Calculated properties

| formula | case | method | remark | result |
|---|---|---|---|---|
| amorphous InGaZnO4 | Ga atom (neighbours O at 1.83, 1.87, 1.88 and 1.88 Å; nearest metal Ga at 2.92 Å; 4.43 Å from the defect) at an O vacancy (charge +1; the missing O was bonded to 2 In and 1 Zn; nearest metals In at 1.9 Å, In at 1.9 Å, Zn at 2.9 Å, Zn at 3.4 Å and Ga at 3.6 Å) | HSE06 on r²SCAN geometries | not checked against measurements; a learned potential made the glass; this method's Ga and In couplings were 30 to 70% too small in two measured radicals; the isotropic part lacks core polarization; this form is never the stable one in HSE06 | Fermi contact term of the ⁶⁹Ga nucleus 20.0 MHz; smallest-magnitude principal value of the ⁶⁹Ga hyperfine tensor 17.3 MHz; principal value of A(⁶⁹Ga) with the second-largest magnitude 17.6 MHz; principal value of A(⁶⁹Ga) with the largest magnitude 25.1 MHz |
| clean ruthenium (0001) surface | reaction Ru(tmm)(CO)3 → C7H5O3Ru* + H* (by C-H scission; Ru(tmm)(CO)3 = tricarbonyl(trimethylenemethane)ruthenium) at a full inhibitor layer of ethanethiol (bound by EtSH → C2H5S* + ½ H2; 6.3 per nm²), less one molecule per cell,, surface cell area 1.57 nm² | r²SCAN+rVV10 | an unconfirmed saddle; the inhibitors move aside, over an unknown barrier | interatomic distance between the reacting carbon and hydrogen atoms at the transition state 1.71 Å; interatomic distance between the reacting hydrogen and ruthenium atoms at the transition state 1.63 Å; interatomic distance between the reacting carbon and ruthenium atoms at the transition state 2.18 Å |